- VMnIrRh in Pmmm, no. 47, +4.5% isotropic strain within the (001) plane: DFT (PBEsol) (remark: doubtful) longest distance from Mn to its first shell of neighbours 2.731 Å, strain normal to the (001) plane -4.517 %
- C6N6O3 in P21, +0.75% biaxial strain in the (001) plane: r2SCANh calculated band gap 3.6 eV
- CS2 (carbon disulphide) in P42/mnm, no. 136, under an applied pressure of 1.5 GPa: HSE06+D3 lattice constant a 5.018 Å, lattice constant c 5.820 Å, density 1.725 g/cm³, mean distance to the nearest neighbour 1.538 Å, shortest distance from C to its first shell of neighbours 1.538 Å, longest distance from C to its first shell of neighbours 1.538 Å [experiment: CS2 (phase not stated) at ambient pressure: density 1.5539 g/cm³ (157.5 K)]
- InSbSnTe4, two-dimensional crystal: DFT-LDA (remark: doubtful) electron affinity 4.7 eV
- Zn4NiMnGa2 in P4/mmm, no. 123: DFT (PBEsol) (remark: not the ground state) elastic constant C44 45.88 GPa, largest spin moment on one atom 3.274 μB
- Ca6NAsBi2 in Fm-3m, no. 225: MACE-MPA-0 (machine-learned potential) shear modulus (Hill average) 24.95 GPa, Young's modulus (Hill average) 63.98 GPa, elastic constant C11 86.39 GPa, elastic constant C12 30.27 GPa, elastic constant C44 23.06 GPa, Poisson's ratio (Hill average) 0.282
- CsBe4As3 in P4/mmm, no. 123, +3% strain applied along the [001] axis: PET-MAD-S 1.6 (machine-learned potential) energy relative to the unstrained cell 3.467 meV/atom, uniaxial stress, positive in tension 1.974 GPa
- RuNiCu3Al5 in P4mm, no. 99: DFT (r2SCAN) lowest optical phonon at the zone centre (negative if imaginary) 86.63 cm⁻¹